[r2SCAN+rVV10] Hf0.5Zr0.5O2 (polar orthorhombic, No. 29) doped with Ga on 6.25% of cation sites and F on 3.12% of anion sites, mechanically free, single Hf15Zr15Ga2O62F2 SQS, monodomain, long axis as 1, polarization as 3, sign of P taken from the fluorite reference (remark: not checked against measurements): elastic constant C11 = 341 GPa, elastic constant C22 = 384 GPa, elastic constant C33 = 391 GPa, elastic constant C23 = 128 GPa, elastic constant C13 = 100 GPa, elastic constant C12 = 126 GPa
[r2SCAN+rVV10] AlCl3 on AlN(10-10) with each top-layer Al capped by one F and each top-layer N by one H, molecular adsorption, coverage 1.08 nm⁻²: deformation energy of the surface = 0.19 eV, deformation energy of the adsorbate = 0.34 eV, interaction energy of the deformed adsorbate and surface = -1.93 eV, nonlocal dispersion term of the adsorption energy = -0.35 eV, zero-point energy change on adsorption = 0.03 eV, highest harmonic wavenumber of the adsorbate = 606 cm-1